Ir4CrV3Mn8 (space group Pm-3m, cubic) by r²SCAN (remark: doubtful) -> density 10.56 g cm⁻³, mean nearest-neighbor separation 2.615 Å, a 6.058 Å, avg. NN distance at the Mn site (8 neighbors) 2.623 Å
Ag5Ti2 (space group R-3m, rhombohedral) by r²SCAN -> density 8.694 g cm⁻³, mean nearest-neighbor separation 2.855 Å, a 2.929 Å, lattice parameter c 48.99 Å, avg. NN distance at the Ag site (12 neighbors) 2.916 Å
Zr4CoPt3Ge4 (space group Pm) by r²SCAN -> density 10.77 g cm⁻³, mean nearest-neighbor separation 2.576 Å, a 6.654 Å, unit-cell edge length b 3.958 Å, lattice parameter c 7.606 Å, β angle of the conventional unit cell 90.58 °
WTaHf2C4 (space group C2/m, monoclinic) by r²SCAN -> density 13.92 g cm⁻³, mean nearest-neighbor separation 2.235 Å, a 10.62 Å, unit-cell edge length b 3.184 Å, lattice parameter c 5.512 Å, β angle of the conventional unit cell 99.90 °
MoSTe (space group P-6m2, hexagonal) by r2SCAN+rVV10 -> density 6.555 g cm⁻³, mean nearest-neighbor separation 2.572 Å, a 3.346 Å, lattice parameter c 13.36 Å, avg. NN distance at the Mo site (6 neighbors) 2.572 Å
BaMoSe3 (space group P63/mmc) by r²SCAN -> density 5.940 g cm⁻³, mean nearest-neighbor separation 2.767 Å, a 7.087 Å, lattice parameter c 6.044 Å, avg. NN distance at the Mo site (6 neighbors) 2.573 Å
GaN (gallium nitride) (space group R3m, rhombohedral) by r²SCAN -> density 6.080 g cm⁻³, mean nearest-neighbor separation 1.950 Å, a 3.187 Å, lattice parameter c 38.99 Å, avg. NN distance at the Ga site (4 neighbors) 1.951 Å [experiment: GaN (P63mc): density 6.1 g/cm³ (298 K)]
CdSc2 (space group I4/mmm, tetragonal) by r²SCAN -> density 4.873 g cm⁻³, mean nearest-neighbor separation 3.113 Å, a 3.226 Å, lattice parameter c 13.25 Å, avg. NN distance at the Cd site (8 neighbors) 3.113 Å
ordered InGaSn0.5Ge0.5Se3 (space group Amm2, orthorhombic) by r²SCAN -> density 5.999 g cm⁻³, mean nearest-neighbor separation 2.771 Å, a 5.720 Å, unit-cell edge length b 5.710 Å, lattice parameter c 17.53 Å, avg. NN distance at the Se site (6 neighbors) 2.882 Å
PbGe4S2Te3 (space group Cm, monoclinic) by PBEsol -> density 6.381 g cm⁻³, mean nearest-neighbor separation 2.698 Å, a 7.266 Å, unit-cell edge length b 4.074 Å, lattice parameter c 16.77 Å, β angle of the conventional unit cell 97.86 °
Au3ZrSr2Sb4 (space group P-4m2, tetragonal) by PBEsol -> density 8.771 g cm⁻³, mean nearest-neighbor separation 2.904 Å, a 4.537 Å, lattice parameter c 12.36 Å, average distance from the Au site to its first coordination shell 2.844 Å
NiCo5Ir (space group Cmcm, orthorhombic) by PBEsol -> density 11.81 g cm⁻³, mean nearest-neighbor separation 2.450 Å, a 3.531 Å, unit-cell edge length b 24.49 Å, lattice parameter c 3.548 Å
RuCo3Ni2Si4 (space group Pmm2, orthorhombic) by r²SCAN -> density 7.116 g cm⁻³, mean nearest-neighbor separation 2.331 Å
Sn4Pt6Pd (space group P3m1, trigonal) by PBEsol -> density 15.00 g cm⁻³, mean nearest-neighbor separation 2.666 Å, a 4.488 Å, lattice parameter c 11.12 Å, average distance from the Pt site to its first coordination shell 2.893 Å
RhFeCaP2 (space group C2, monoclinic) by r²SCAN -> density 5.784 g cm⁻³, mean nearest-neighbor separation 2.378 Å, a 5.507 Å, unit-cell edge length b 16.56 Å, lattice parameter c 5.630 Å, β angle of the conventional unit cell 119.0 °
In4Sb2Se9 (space group Cm, monoclinic) by r2SCAN+D3(BJ) -> density 5.999 g cm⁻³, mean nearest-neighbor separation 2.708 Å, a 19.15 Å, unit-cell edge length b 3.993 Å, lattice parameter c 13.23 Å, β angle of the conventional unit cell 129.3 °
TiGe (space group P213) by PBEsol -> density 6.291 g cm⁻³, mean nearest-neighbor separation 2.609 Å, a 5.030 Å, avg. NN distance at the Ti site (13 neighbors) 2.878 Å [experiment: TiGe (orthorhombic, Pmm2): density 5.86 g/cm³]
VNbN2 (space group Pmm2, orthorhombic) by r²SCAN -> density 7.321 g cm⁻³, mean nearest-neighbor separation 2.132 Å
ordered Cd0.5Zn0.5CuO2 (space group Imm2, orthorhombic) by r2SCAN+rVV10 -> density 6.129 g cm⁻³, mean nearest-neighbor separation 1.972 Å, a 5.540 Å, unit-cell edge length b 5.556 Å, lattice parameter c 6.495 Å, avg. NN distance at the Cu site (4 neighbors) 1.936 Å
NiPdRh4 (space group Amm2, orthorhombic) by r²SCAN -> density 11.60 g cm⁻³, mean nearest-neighbor separation 2.665 Å, a 4.327 Å, unit-cell edge length b 2.710 Å, lattice parameter c 14.08 Å, avg. NN distance at the Rh site (12 neighbors) 2.693 Å
GeMoSe3Te (space group Pm, monoclinic) by r2SCAN+rVV10 -> density 6.229 g cm⁻³, mean nearest-neighbor separation 2.538 Å, a 6.314 Å, unit-cell edge length b 3.418 Å, lattice parameter c 6.689 Å, β angle of the conventional unit cell 100.1 °
CH3Br (space group P21/c) by rVV10 -> density 2.367 g cm⁻³, mean nearest-neighbor separation 1.270 Å, a 4.095 Å, unit-cell edge length b 9.065 Å, lattice parameter c 7.490 Å, β angle of the conventional unit cell 106.7 °
ordered TiPtSe3.5Te0.5 (space group P3m1, trigonal) by rev-vdW-DF2 -> density 7.222 g cm⁻³, mean nearest-neighbor separation 2.570 Å, a 3.697 Å, lattice parameter c 22.65 Å, avg. NN distance at the Ti site (6 neighbors) 2.595 Å
SbOCl (antimony oxychloride) (space group P4/nmm, tetragonal) by HSE06+D3 -> density 5.339 g cm⁻³, mean nearest-neighbor separation 2.475 Å, a 3.736 Å, lattice parameter c 7.721 Å, avg. NN distance at the Cl site (8 neighbors) 3.067 Å [experiment: SbOCl (P21/c): density 4.36 g/cm³ (single crystal, X-ray density from cell, X-ray diffraction)]
AlZnAgSe3 (space group Cm, monoclinic), ordered Cm structure with 57% unlike-atom pairs by HSE06 -> density 4.964 g cm⁻³, mean nearest-neighbor separation 2.426 Å, a 7.157 Å, unit-cell edge length b 12.25 Å, lattice parameter c 7.168 Å, β angle of the conventional unit cell 111.5 °
SnNi2Zr (space group Fm-3m, cubic) by PBEsol -> density 9.013 g cm⁻³, mean nearest-neighbor separation 2.695 Å, a 6.225 Å, avg. NN distance at the Ni site (8 neighbors) 2.695 Å [experiment: density 8.82 g/cm³ (MnCu2Al type (Heusler), X-ray density, X-ray powder diffraction), a = 6.27 Å (MnCu2Al type (Heusler), X-ray powder diffraction)]
CdSbO2Cl (space group C2/m, monoclinic) by HSE06 -> density 5.445 g cm⁻³, mean nearest-neighbor separation 2.176 Å, a 12.03 Å, unit-cell edge length b 3.483 Å, lattice parameter c 8.823 Å, β angle of the conventional unit cell 95.81 °
AlCuTa (space group Imma, orthorhombic) by r²SCAN -> density 10.50 g cm⁻³, mean nearest-neighbor separation 2.601 Å, a 4.914 Å, unit-cell edge length b 5.048 Å, lattice parameter c 6.925 Å, avg. NN distance at the Ta site (16 neighbors) 2.936 Å
Sn3SSe3Te2 (space group P3m1) by r2SCAN+D3(BJ) -> density 5.864 g cm⁻³, mean nearest-neighbor separation 2.751 Å, a 3.887 Å, lattice parameter c 19.05 Å, avg. NN distance at the Sn site (6 neighbors) 2.773 Å
FeBe5 (space group F-43m, cubic), uniaxial strain ε = +1.5% along [001] by PBEsol -> density 3.421 g cm⁻³, mean nearest-neighbor separation 2.152 Å, shortest Be–neighbor distance in the first coordination shell 2.030 Å, maximum distance from Be to its first-shell neighbors 2.515 Å, average transverse strain -0.298 % [experiment: unstrained FeBe5 (phase not stated): density 3.289 g/cm³ (X-ray density)]
rock-salt ScP (space group Fm-3m) by r²SCAN -> density 3.340 g cm⁻³, mean nearest-neighbor separation 2.663 Å, a 5.325 Å, shortest Sc–X distance (X any atom) 2.663 Å [experiment: density 3.28 g/cm³ (X-ray), a = 5.313 Å (NaCl type, powder)]
ordered MnAl0.5In0.5 (space group P4/mmm, tetragonal) by PBEsol -> density 7.166 g cm⁻³, mean nearest-neighbor separation 2.671 Å, a 4.489 Å, lattice parameter c 2.894 Å, avg. NN distance at the In site (8 neighbors) 2.671 Å